crystal & case & method & remark & result \\
\hline
silicon (100) surface in the 2×1 reconstruction with one fluorine atom bonded to each dimer atom & surface Si atom (bonded to F and 2 Si, and to N of the adsorbate; 1.4 Å below the adsorbate-free surface's top heavy atom) beside reacted pyridine (inserted into a surface Si-Si bond), adsorbate coverage of 0.85 per nm² & r²SCAN+rVV10 & other products may be lower & bond length Si-F 1.61 Å; shortest bond length Si-Si 2.35 Å; longest bond length Si-Si 2.36 Å; bond length Si-N (to the adsorbate) 1.74 Å \\
am-SiO$_{2}$ with a surface F concentration of 4.1 at./nm² & surface Si atom (bonded to F and 2 O, and to C of the adsorbate; 1.5 Å below the adsorbate-free surface's top heavy atom) beside reacted AlMe3 (split into C2H6Al (on F and O) and CH3 (on Si)), adsorbate coverage of 0.69 per nm² & r²SCAN+rVV10 & one small patch, and a learned potential made the glass; the surface is metastable, as it has a lower form; other products may be lower & bond length Si-F 1.60 Å; shortest bond length Si-O 1.63 Å; longest bond length Si-O 1.65 Å; bond length Si-C (to the adsorbate) 1.82 Å \\